First-principles data

La2ScInN in P4/mmm by PBEsol -> K0 81 GPa
Ta6NbMo5 in Immm by r2SCAN -> K0 229 GPa
Sc3Zn in Pm-3m by PBEsol -> K0 64 GPa
Pd2Pb in P63/mmc by r2SCAN -> K0 129 GPa
tetragonal GaBN₂ in P4̄m2 by PBEsol -> K0 264 GPa
hexagonal TiZnAl in P6₃/mmc by PBEsol -> K0 119 GPa
tetragonal URuSn₅ in P4/mmm by PBEsol -> K0 95 GPa
pseudobrookite Sc₂TiO₅ by rigid-ion Morse (force field) -> K0 177 GPa
cubic Ti₃Si in Pm3̄n by PBEsol -> K0 141 GPa
tetragonal BaSbTe₂F in P4/mmm by PBEsol -> K0 49 GPa
tetragonal Fe₂CoPt₂Ni in P4mm by MACE-MPA-0 (machine-learned potential) -> K0 216 GPa
rhombohedral In₃Al₂N₂Sb₃ in R3m by MACE-MPA-0 (machine-learned potential) -> K0 56 GPa
trigonal CrVTiN₃ in P3m1 by PBEsol (remark: not the ground state) -> K0 297 GPa
Ag2HgGeS2Se2 in Fmm2 by SevenNet-0 (machine-learned potential) -> K0 45 GPa
hexagonal Zr₃CrAl₃Si₂ in P6̄2m by SevenNet-l3i5 (machine-learned potential) -> K0 126 GPa
tetragonal In₃GaSb₄ in I4̄2m by PET-OMat-S (machine-learned potential) -> K0 37 GPa
cubic TaW₂ in Fd3̄m by MACE-MPA-0 (machine-learned potential) -> K0 283 GPa
SrCaInN in Cmcm by SevenNet-l3i5 (machine-learned potential) -> K0 38 GPa
tetragonal RePd₅Ge in P4/mmm by PET-OMat-S (machine-learned potential) -> K0 174 GPa
A-type Y2O3 in P-3m1 by sX-LDA -> K0 175 GPa [observed: Y2O3 (Ia-3): bulk modulus = 145 GPa]
monoclinic LiAuBi₂Se₄ in P2/m by PET-OMat-S (machine-learned potential) -> K0 37 GPa
TiTa2W6 in P-31m by EAM (force field) -> K0 242 GPa
monoclinic Pd₂Cu₂Sn in C2/m by PET-OMat-S (machine-learned potential) -> K0 135 GPa
TlZnSbBr6 in P312 by PET-OMAD-S (machine-learned potential) -> K0 17 GPa
tetragonal Li₃Hg₂In₃Se₈ in P4̄ by PET-OMat-S (machine-learned potential) -> K0 33 GPa
Nb6V5Ni in Immm by PBEsol -> K0 189 GPa
orthorhombic K₃BrI₂ in Imm2 by PET-OMat-S (machine-learned potential) -> K0 8 GPa
orthorhombic VPd₄Au₃ in Fmmm by PET-OMat-S (machine-learned potential) -> K0 154 GPa
tetragonal Ta₃Ru₄Ti in I4/mmm by PBEsol -> K0 265 GPa
MgHg2Zn3Se6 in Cm by PET-OMAD-S (machine-learned potential) -> K0 54 GPa
orthorhombic GaB₂As₂Sb in Imm2 by PET-OMat-S (machine-learned potential) -> K0 85 GPa
orthorhombic BaPd₂Al₅ in Immm by PET-OMat-S (machine-learned potential) -> K0 67 GPa